DFT results

PBEsol gives W(N) Σ3 (112)/[1-10] symmetric tilt grain boundary, bcc W host with N at the boundary (one solute per 0.74 nm² of boundary area) (remark: the same calculation in r2SCAN missed its lab check) a minimum segregation energy over all sites, relative to an interstitial site in bulk W (negative if bound) of -1.82 eV.